MnAu2 [I4/mmm]
functional: DFT (PBE)
average DOS within approximately ±0.2 eV of the Fermi level: 0.298 states/eV per atom
Fermi-surface average of vF: 8.472 10⁵ m/s
spin polarisation in the vicinity of the Fermi level: -1.07 %
largest on-site spin moment: 3.877 Bohr magnetons
observed: ordered moment 3 μB (CaC2 type, for Mn)

Ga3Al2PAs4 [Cm]
functional: GFN1-xTB (tight binding)
bulk modulus: 62 GPa

ZrW2 [Fd-3m], neutral W vacancy, 24-atom cell
functional: DFT (PBE)
average DOS within approximately ±0.4 eV of the Fermi level: 0.761 states/eV per atom

(110)-oriented Sr2HfSiO6 surface [Fm-3m], 5.5-Å-thick slab
functional: HSE06@PBE
calculated minimum direct energy gap: 3.037 eV